| formula | system | theory | remark | result |
|---|---|---|---|---|
| Mo(110)/a-Al2O3/Mo(110) (+6.2 O/nm²) | O vacancy (3.9 Å into the amorphous Al2O3 from the electrode's outer plane; nearest its centre are O at 1.7 Å, Al at 2.1 Å and Al at 2.1 Å) in a stack | PBEsol on r²SCAN geometries | atoms' shifts narrowly missed their lab check; one small model of the interface; the stack has a lower, rebuilt form; includes a wider rearrangement of the stack | defect-induced initial-state ΔE_B(Al 2p) for one atom at a distance of 3.1 Å from the defect center 0.06 eV; defect-induced chemical shift of the oxygen 1s binding energy (initial state, one atom, lower-valued of 2 environments at 3.3 Å from the defect centre) 0.26 eV; initial-state contribution to the defect-induced O 1s binding-energy shift ΔE_B of an individual atom 3.3 Å from the defect center (algebraically higher of 2 distinct shifts at that distance) 0.36 eV; defect-induced initial-state ΔE_B(Al 2p) for one atom at a distance of 3.4 Å from the defect center 0.28 eV; defect-induced initial-state ΔE_B(O 1s) for one atom at a distance of 3.4 Å from the defect center 0.13 eV |
| SiF4 adsorbate on CoSi2(111), Si-terminated | - | detailed balance with unit sticking on rev-vdW-DF2 | this method missed its lab check on binding energies | log10 k_des (s⁻¹) at 200 °C 13.2; log10 k_des (s⁻¹) at 300 °C 13.4; log10 k_des (s⁻¹) at 400 °C 13.4 |